First-principles data

Compound	Theory	Remark	Result
amorphous Y64Hf36 oxide	r²SCAN+rVV10	a learned potential made the glass	density 6.714 g/cc; Young modulus 121 GPa; average coordination number of the cations 6.29; average bond distance 2.222 Å; ΔEf -3.81 eV atom⁻¹
a-Zr–Hf–Ge–O (13.7 at.% Zr, 12.3 at.% Hf, 7.3 at.% Ge and 66.7 at.% O)	r²SCAN+rVV10	a learned potential made the glass	density 6.681 g/cc; Young modulus 129 GPa; average coordination number of the cations 5.99; average bond distance 2.065 Å; ΔEf -3.25 eV atom⁻¹
amorphous Ge7Se55Te38	r²SCAN+rVV10	a learned potential made the glass	density 4.918 g/cc; Young modulus 15.9 GPa; average coordination number 2.20; average bond distance 2.542 Å; ΔEf 0.0370 eV atom⁻¹
a-Zr–La–Ba–O (19.8 at.% Zr, 13.9 at.% La, 2.9 at.% Ba and 63.4 at.% O)	r²SCAN+rVV10	a learned potential made the glass	density 5.723 g/cc; Young modulus 97.2 GPa; average coordination number of the cations 6.59; average bond distance 2.337 Å; ΔEf -3.68 eV atom⁻¹
a-Si–Ta–O (17.1 at.% Si, 14 at.% Ta and 69 at.% O)	a learned potential	-	density 4.301 g/cc; total atom concentration 63.04 atoms/nm³; average coordination number of the cations 4.545
a-AgSiSe (atomic ratio Ag:Si:Se = 6:25:69)	r²SCAN+rVV10	a learned potential made the glass	density 4.047 g/cc; Young modulus 20.9 GPa; average coordination number 2.75; average bond distance 2.369 Å; ΔEf -0.273 eV atom⁻¹
amorphous Zr81Ti19 oxide	r²SCAN+rVV10	a learned potential made the glass	density 5.228 g/cc; Young modulus 131 GPa; average coordination number of the cations 6.38; average bond distance 2.098 Å; ΔEf -3.60 eV atom⁻¹
a-MoSiBN (atomic ratio Mo:Si:B:N = 58:12:6:24)	DFT (r2SCAN)	a learned potential made the glass	density 8.152 g/cc; average coordination number 10.0; average bond distance 2.612 Å; ΔEf -0.163 eV atom⁻¹
a-Zr–La–Al–Si–O (13.6 at.% Zr, 11.4 at.% La, 9.2 at.% Al, 2.6 at.% Si and 63.2 at.% O)	r²SCAN+rVV10	a learned potential made the glass	density 5.126 g/cc; Young modulus 107 GPa; average coordination number of the cations 5.99; average bond distance 2.191 Å; ΔEf -3.56 eV atom⁻¹
a-Si–B–O–N (31.1 at.% Si, 7.3 at.% B, 38.8 at.% O and 22.8 at.% N)	r²SCAN+rVV10	a learned potential made the glass	density 2.407 g/cc; Young modulus 104 GPa; average coordination number of the cations 3.78; average bond distance 1.635 Å; ΔEf -2.08 eV atom⁻¹
amorphous Ge13Sb8Te79	r²SCAN+rVV10	a learned potential made the glass	density 5.604 g/cc; Young modulus 18.9 GPa; average coordination number 2.52; average bond distance 2.787 Å; ΔEf 0.0737 eV atom⁻¹
FeSiB amorphous alloy (atomic ratio Fe:Si:B = 68:20:12)	DFT (r2SCAN)	a learned potential made the glass	density 6.753 g/cc; average coordination number 12.1; average bond distance 2.499 Å; ΔEf -0.0605 eV atom⁻¹